Within PBEsol, neutral V<sub>In</sub> (site 3 of 3) in orthorhombic ordered In<sub>0.5</sub>Al<sub>0.5</sub>P in Pmm2 (24 atoms/cell) (remark: doubtful: the moment doesn't fit the electron count, so bands are partly filled on this k-mesh) is found to have a calculated largest spacing between adjacent energy levels near the Fermi level of 0.982 eV and a calculated energy gap between occupied and unoccupied states of 0.000 eV. In experiments on In0.5Al0.5P (alloy, F-43m), the smallest direct gap is 2.61 eV (film, 6e+17 carriers per cm³, p-type cladding layer in laser structure, photoreflectance).
Within rev-vdW-DF2, cubic Mg-Y-Cu compound MgYCu<sub>2</sub>(110) surface in Fm-3m (11.6 Å slab) is found to have an electron work function of 3.46 eV.
The (010) surface of ZrInSb2 in Amm2 (7.9 Å film) was studied in HSE06, where its electron work function equals 4.35 eV.
Neutral V<sub>Se</sub> (next to 6 Pb) in monoclinic Pb<sub>5</sub>SnS<sub>4</sub>Se<sub>2</sub> in Pm (24 atoms/cell) was studied in r2SCAN (remark: doubtful: the cells may differ in a second way, such as a distortion that only some of them made, so their differences needn't come from the stated change), where its maximum host-atom displacement Δr<sub>max</sub> equals 0.595 angstrom.
Within LAK, neutral V<sub>Nb</sub> in orthorhombic strontium lanthanum niobium nitride Sr<sub>2</sub>LaNbN<sub>4</sub> in Pmn2<sub>1</sub> (32 atoms/cell) (remark: doubtful: differences from other cells or methods may come from unequal k-meshes, smearings or other settings) is found to have a largest single-site spin moment (m<sub>max</sub>) of 1.110 μB.
Y<sub>Ta</sub> in cubic TaC (1 out of 16) was studied in HSE06, where its electronic DOS in a window of about ±0.4 eV centered on the Fermi energy equals 0.273 states/eV per atom.
Within r2SCAN, hexagonal La-In-Al compound La<sub>6</sub>In<sub>2</sub>Al in P-62m is found to have a unit cell dimension a of 8.584 angstrom, a lattice parameter c of 4.717 angstrom, a ρ of 6.013 g cm⁻³, a mean NN distance of 3.316 angstrom and a min. internuclear distance of 3.212 angstrom.
Neutral V<sub>In</sub> (site 7 of 8) in trigonal ordered InTe<sub>0.125</sub>S<sub>0.25</sub>Se<sub>0.625</sub> in P3m1 (48 atoms/cell) was studied in r2SCAN+D3(BJ), where its average nearest-neighbor outward relaxation at the defect site equals 0.018 angstrom and its maximum host-atom displacement Δr<sub>max</sub> equals 1.000 angstrom.
Within r2SCAN, tetragonal niobium nickel silicide NbNi<sub>2</sub>Si<sub>2</sub>(100) surface in I4/mmm (5.4 Å slab) is found to have a mean NN distance of 2.297 angstrom, a film thickness (nucleus to nucleus) of 3.937 angstrom and a min. internuclear distance of 2.191 angstrom.
Within r2SCAN, Nb<sub>Hf</sub> in tetragonal hafnium titanium germanide HfTiGe in P4/nmm (1 out of 8) is found to have an electronic DOS in a window of about ±0.4 eV centered on the Fermi energy of 0.705 states/eV per atom.
Within r2SCAN+rVV10, tetragonal strontium tin oxide Sr<sub>2</sub>SnO<sub>4</sub> in P4<sub>2</sub>/ncm is found to have a formation energy from the elements of -2.72 eV atom⁻¹.
cubic Ta-Fe compound Ta<sub>3</sub>Fe in Pm-3n was studied in PBEsol, where its electronic DOS in a window of about ±0.4 eV centered on the Fermi energy equals 0.743 states/eV per atom.
Within PET-OMat-S (machine-learned potential), orthorhombic ordered CdS<sub>0.25</sub>Te<sub>0.75</sub> in Pmn2<sub>1</sub> is found to have a G<sub>VRH</sub> of 13.70 GPa, a Young's modulus E in the Hill approximation of 36.66 GPa and a Poisson's ratio from the Hill-averaged bulk and shear moduli of 0.338.
tetragonal Ca<sub>2</sub>SF<sub>2</sub> in I4/mmm was studied in r2SCAN, where its G<sub>VRH</sub> equals 24.82 GPa, its Young's modulus E in the Hill approximation equals 66.63 GPa and its Poisson's ratio from the Hill-averaged bulk and shear moduli equals 0.343.
Within PBEsol, hexagonal barium gold germanide Ba<sub>2</sub>Au<sub>6</sub>Ge<sub>3</sub>(10-10) surface in P-62m (20.5 Å slab) is found to have an E<sub>surf</sub> of 0.62 J/m^2.
Within SevenNet-l3i5 (machine-learned potential), monoclinic Mn-Au-Ag compound MnAu<sub>2</sub>Ag<sub>6</sub> in C2/m (remark: without LO-TO splitting) is found to have a highest Γ-point phonon frequency of 163 1/cm.